1. hydroxylated monoclinic HfO2(-111), with 2.3 terminal OH and 2.3 bridging OH per nm², F atom (in ClF, which has no bond to the surface; bonded to Cl; accepting an H bond from O) of reacted ClF3 (split into ClF2 (on Hf) and F (on Hf)), coverage 0.76 per nm²: PBEsol ΔSCF on r2SCAN+rVV10 geometries (remark: not checked against measurements; other products may be lower; less sure, as electrons probably drifted into a level that the hole pulls down) F 1s binding energy minus the mean 1s binding energy of the inequivalent F atoms bonded to Cl in gaseous ClF3 -2.86 eV
2. amorphous Ga-Zn oxide (Ga:Zn = 1:1), O atom (bonded to 2 Ga and 2 Zn; 2.72 Å from the defect) at an O vacancy holding one H (charge +1; as H on metal; the missing O was bonded to 3 Ga; nearest metals Ga at 1.7 Å, Ga at 2.0 Å, Ga at 2.7 Å, Zn at 3.2 Å and Zn at 3.2 Å): HSE06 on r2SCAN geometries (remark: such values missed their lab check; a learned potential made the glass) ¹⁷O QCC (C_Q) 2.18 MHz
3. Mo(NH2)F5 adsorbed on the Mo/N-terminated (001) surface of β-Mo2N: r2SCAN+rVV10//rev-vdW-DF2 (remark: the same calculation in rev-vdW-DF2 missed its lab check; may include the slab's own magnetism) formation energy w.r.t. Mo(s) + HF(g) + NH3(g) + H2(g) -6.52 eV
4. Si(100)-(2×1), with one H on each dimer atom, Si atom (in C4H12NSi; bonded to 2 H and N, and to Si of the surface) of the adsorbed product of the step Si-H* + SiH2(NEt2)2 → Si-SiH2(NEt2)* + HNEt2, coverage 0.85 per nm²: PBEsol ΔSCF on r2SCAN+rVV10 geometries (remark: its lab check passed, but had no case like this; the product may have lower forms) EB(Si 2p3/2) (adsorbate-free surface E_vac = 0, calibrated to one experimental line) 104.90 eV, ΔEB(Si 2p3/2) relative to the substrate line 0.91 eV
5. lanthanum-doped wurtzite Al0.75Sc0.25N (16.7% of cation sites), (0001) film, 0% epitaxial strain, one Al28Sc12La8N48 SQS supercell: DFT-LDA (remark: not checked against measurements) c-axis longitudinal speed of sound under open-circuit conditions 7.42 km s⁻¹
6. a free-standing (110) film of 4 cation layers cut from non-polar orthorhombic (Pbcn) ZrO2, indexed on a 5.0 × 5.6 × 5.2 Å cell, with 3 H2O taken up on each face per 39 Å² cell: one-shot HSE06 on r2SCAN+rVV10 orbitals and geometries (remark: not checked against measurements; the Pbcn crystal isn't quite a minimum; it may have no barrier to the lower form; some molecules are loosely bound and turn easily; sensitive to the arrangement of H; only metastable; the k-mesh can miss a band edge) EA (bulk band edge, mean of both faces) 1.75 eV
7. InGaZnO4 (amorphous, low density, 5.24 g/cm³), In atom (with a share of the trapped electrons; neighbours O at 2.10, 2.14, 2.16 and 2.55 Å; nearest metal Ga at 2.70 Å; 3.01 Å from the defect) at interstitial H (charge -1; as a hydroxyl; nearest metals Zn at 2.4 Å, Zn at 2.4 Å, Ga at 2.7 Å, In at 3.0 Å and Zn at 3.4 Å): DFT (r2SCAN) (remark: a learned potential made the glass; metals trap two of the electrons, and in HSE06 such forms are almost never as stable as charge +1; includes a lasting rearrangement of the glass) defect-induced increase in the s-electron population of the atom's sphere 0.14
8. molybdenum in Im-3m, Sc on Mo's site at the top of the slip by 1/2[1-11] on (110): DFT (r2SCAN) net atomic charge of Sc from Bader analysis, site nearest the fault plane 1.37 e, nearest-neighbour distance of Sc at the site closest to the fault plane 2.789 Å, net atomic charge of Sc from Bader analysis, far from the fault 1.36 e, Sc nearest-neighbour distance far from the fault plane 2.78 Å, V_rel (far from the fault) 3.0 Å3